r2SCAN+D3(BJ) gives TaNb2Se6H3 [Cc] a volume of 16.8 Å³/atom.